DFT results

gas-phase dissociative ionization e⁻ + Bi(NMe2)3 → Bi(NMe2)2 + NMe2⁺ (rearranged) + 2 e⁻ | ωB97M-V//ωB97X-D3(BJ) (remark: not checked against measurements) | thermodynamic energy threshold E_thr at 0 K 7.68 eV